Relaxed structures from a DFT study of a free-standing (101) film of 6 cation layers cut from rutile (P42/mnm) TiO2; 2×1 cell, with 2 NH3 taken up on each face per 50 Å² cell

They can include metastable forms, forms that only their symmetry keeps from distorting, and reference structures, such as a clean host or a free molecule. Many lattices were held, and may come from another functional. Learned potentials proposed many of the starting structures, and made any amorphous part.

A film (12 H, 4 N, 48 O and 24 Ti atoms), relaxed in r2SCAN+rVV10:
88
Lattice="9.1678 0 0 0 5.4515 0 0 0 31.4" pbc="T T F"
H 1.737 0.489 7.013
H 6.321 0.489 7.013
H 1.186 4.398 7.174
H 5.77 4.398 7.174
N 1.284 5.289 7.644
N 5.868 5.289 7.644
H 0.346 0.188 7.9
H 4.93 0.187 7.9
O 3.638 1.036 8.745
O 8.222 1.036 8.745
O 3.424 3.758 8.726
O 8.008 3.758 8.726
Ti 2.527 5.113 9.462
Ti 7.111 5.113 9.462
Ti 4.424 2.411 9.663
Ti 9.008 2.411 9.663
O 1.394 1.389 10.221
O 5.978 1.389 10.221
O 0.968 4.062 10.252
O 5.551 4.062 10.252
O 3.235 5.325 11.229
O 7.819 5.325 11.229
O 3.664 2.6 11.271
O 8.248 2.6 11.271
Ti 2.202 1.391 11.935
Ti 6.786 1.391 11.935
Ti 0.134 4.198 11.937
Ti 4.718 4.198 11.937
O 0.91 0.244 12.742
O 5.494 0.244 12.742
O 1.399 2.957 12.737
O 5.983 2.957 12.737
O 3.186 1.442 13.694
O 7.77 1.442 13.694
O 3.7 4.169 13.691
O 8.284 4.169 13.691
Ti 4.506 0.227 14.515
Ti 9.09 0.227 14.515
Ti 2.364 2.979 14.455
Ti 6.948 2.979 14.454
O 0.896 1.821 15.21
O 5.48 1.821 15.21
O 1.388 4.551 15.212
O 5.972 4.551 15.212
O 3.676 0.327 16.191
O 8.26 0.327 16.191
O 3.185 3.049 16.188
O 7.768 3.049 16.188
Ti 0.066 1.92 16.885
Ti 4.65 1.92 16.885
Ti 2.207 4.62 16.947
Ti 6.791 4.62 16.946
O 1.386 0.706 17.706
O 5.97 0.706 17.706
O 0.873 3.431 17.71
O 5.457 3.431 17.71
O 3.662 1.904 18.658
O 8.246 1.904 18.658
O 3.174 4.644 18.664
O 7.757 4.644 18.664
Ti 2.371 0.756 19.465
Ti 6.955 0.756 19.465
Ti 4.438 3.401 19.464
Ti 9.022 3.401 19.464
O 0.908 5 20.129
O 5.492 5 20.129
O 1.337 2.274 20.172
O 5.921 2.274 20.172
O 3.604 3.538 21.148
O 8.188 3.538 21.148
O 3.179 0.759 21.18
O 7.763 0.759 21.18
Ti 0.148 5.188 21.738
Ti 4.732 5.188 21.738
Ti 2.045 2.486 21.938
Ti 6.629 2.486 21.938
O 0.934 1.112 22.656
O 5.518 1.112 22.656
O 1.148 3.841 22.674
O 5.732 3.841 22.674
H 4.226 1.961 23.501
H 8.81 1.962 23.501
N 3.288 2.311 23.756
N 7.872 2.311 23.756
H 3.385 3.202 24.226
H 7.968 3.202 24.226
H 2.835 1.659 24.387
H 7.419 1.659 24.387
